Compound & Space group & Case & Method & Remark & Result \\
\hline
Sc₂MnCuSi₄ & Amm2 & - & r2SCAN & - & density of states within about 0.2 eV of the Fermi level 0.459 states/eV per atom \\
TiNi₆Si & P4/mmm & - & WC & - & density of states within about 0.2 eV of the Fermi level 0.420 states/eV per atom \\
ZrTiSn₂Se₂ & P4mm & - & WC & - & density of states within about 0.2 eV of the Fermi level 0.424 states/eV per atom \\
MnFeNi₄Ga₂ & P4/mmm & +3% uniaxial strain along [001], other dimensions held & AM05 & doubtful: the result may owe much to the strain of another method's geometry & density of states within about 0.2 eV of the Fermi level 0.877 states/eV per atom \\
Ir₈Ge & I4/mmm & +3% biaxial strain in the (110) plane & r2SCAN & - & density of states within about 0.2 eV of the Fermi level 1.103 states/eV per atom; energy relative to the unstrained cell 26.64 meV/atom; mean in-plane stress, positive in tension 9.225 GPa \\
MoNi₃ & R3̄m & - & r2SCAN+rVV10 & - & density of states within about 0.2 eV of the Fermi level 1.258 states/eV per atom; mean Fermi velocity 3.094 10⁵ m/s; spin polarisation near the Fermi level -49.93 %; largest spin moment on one atom 0.707 μB \\
HfTi₂Cr₂N₅ & R3m & - & LDA & - & density of states within about 0.2 eV of the Fermi level 0.434 states/eV per atom; spin polarisation near the Fermi level 1.77 %; largest spin moment on one atom 2.208 μB \\
ZnNiPd6 & P4/mmm & - & r2SCAN & - & density of states within about 0.2 eV of the Fermi level 1.106 states/eV per atom; spin polarisation near the Fermi level -39.41 %; largest spin moment on one atom 1.013 μB \\
HfSb & R3m & - & SCAN & - & density of states within about 0.2 eV of the Fermi level 0.302 states/eV per atom; mean Fermi velocity 3.080 10⁵ m/s \\
CoZr₄N₅ & I4/m & - & MS0 & not the ground state & density of states within about 0.2 eV of the Fermi level 0.222 states/eV per atom; spin polarisation near the Fermi level 6.39 %; largest spin moment on one atom 2.042 μB \\
AuCu3 & I4/mmm & +4.5% uniaxial strain along [001] & HLE17 & - & density of states within about 0.2 eV of the Fermi level 0.249 states/eV per atom; mean Fermi velocity 12.36 10⁵ m/s \\
Co₂S & Cmcm & at 2 GPa & r2SCAN+D3(BJ) & - & density of states within about 0.2 eV of the Fermi level 0.837 states/eV per atom \\
V₅Ru₃ & P4/mmm & +0.75% biaxial strain in the (001) plane & r2SCAN & - & density of states within about 0.2 eV of the Fermi level 1.057 states/eV per atom; energy relative to the unstrained cell 2.032 meV/atom; mean in-plane stress, positive in tension 3.356 GPa \\
TiRu2Ni3Al4 & P4mm & - & MVS & - & density of states within about 0.2 eV of the Fermi level 0.465 states/eV per atom \\
Sc₂PtCu₂ & I4/mmm & - & vdW-DF-cx & - & density of states within about 0.2 eV of the Fermi level 0.389 states/eV per atom \\
TaNiAgAl & F4̄3m & - & HSE06 & - & density of states within about 0.2 eV of the Fermi level 0.421 states/eV per atom; mean Fermi velocity 4.350 10⁵ m/s; shear modulus (Hill average) 43.01 GPa; Young's modulus (Hill average) 118.5 GPa; elastic constant C11 180.8 GPa; elastic constant C12 150.9 GPa \\
SrAuSn2 & Cmcm & +1% uniaxial strain along [100] & PBEsol & - & density of states within about 0.2 eV of the Fermi level 0.348 states/eV per atom; energy relative to the unstrained cell 0.206 meV/atom; uniaxial stress, positive in tension 0.411 GPa \\
MgInSnSb & P4mm & on the lattice of MgInSnBi & BLYP & doubtful & density of states within about 0.2 eV of the Fermi level 0.395 states/eV per atom \\
TiVFeCo & F4̄3m & +0.8% biaxial strain in the (001) plane & r2SCAN & doubtful & density of states within about 0.2 eV of the Fermi level 0.758 states/eV per atom; mean Fermi velocity 2.714 10⁵ m/s; spin polarisation near the Fermi level 58.68 %; largest spin moment on one atom 1.682 μB; energy relative to the unstrained cell 1.411 meV/atom; mean in-plane stress, positive in tension 2.346 GPa \\
GeSe (germanium monoselenide) & P6₃/mmc & - & r2SCAN+rVV10 & - & density of states within about 0.2 eV of the Fermi level 0.153 states/eV per atom; mean Fermi velocity 6.173 10⁵ m/s; energy relative to the Pmma structure 103.5 meV/atom \\
Sr2RuS4 & I4/mmm & - & PBEsol & - & density of states within about 0.2 eV of the Fermi level 0.668 states/eV per atom \\
V₈Zn & I4/mmm & - & vdW-DF3-opt1 & - & density of states within about 0.2 eV of the Fermi level 1.204 states/eV per atom \\
In6GaBi & P4/mmm & - & optPBE-vdW & - & density of states within about 0.2 eV of the Fermi level 0.472 states/eV per atom \\
HgCu₅ & Amm2 & - & PBEsol+D3(BJ) & - & density of states within about 0.2 eV of the Fermi level 0.284 states/eV per atom \\